Calculated properties

| Compound | Symmetry | Theory | Result | expt. |
|---|---|---|---|---|
| tetragonal Sc$_4$NiAu$_3$ | P4/mmm | r²SCAN | width of the photon-energy range with hyperbolic dispersion 0.00 eV; mean ε2 over 800–2500 nm (interband only, no Drude term) 12 | - |
| monoclinic Cs$_2$SnBr$_4$Cl$_2$ | C2/m | r²SCAN+rVV10 | d$_{NN}$(Sn–Cl) 2.47 angstrom; d$_{NN}$(Sn–Br) 2.61 angstrom; d$_{NN}$(Cs–Br) 3.69 angstrom | - |
| tetragonal LiTlO$_2$ | I4$_1$/amd | r²SCAN shifted to the HSE06 gap | index of refraction at 589 nm for light polarized perpendicular to the c-axis 2.54; c-axis refractive index at 589 nm 2.50 | - |
| trigonal NaCaAcCl$_6$ | P$\bar{3}$1c | r²SCAN+rVV10 | calculated direct gap E$_g$^dir 5.69 eV; calculated band gap including spin-orbit coupling 5.57 eV | - |
| cubic LaNi$_4$Ag | F$\bar{4}$3m | r²SCAN | enthalpy of formation -0.14 eV per atom | - |
| tetragonal La$_2$ZrAg | P4/mmm | r²SCAN | interband imaginary permittivity ε″ at 0.5 eV 76; interband imaginary permittivity ε″ at 0.75 eV 57; interband imaginary permittivity ε″ at 1 eV 45; interband imaginary permittivity ε″ at 1.25 eV 41; interband imaginary permittivity ε″ at 1.5 eV 38; interband imaginary permittivity ε″ at 2 eV 18 | - |
| trigonal copper gallium telluride (CuGaTe$_2$) | P3m1 | r²SCAN+rVV10 | B$_0$ 54 GPa | CuGaTe2 (chalcopyrite, I-42d): bulk modulus = 44 GPa |
| CrAuS2 | R-3m | HSE | calculated energy gap 1.86 eV | - |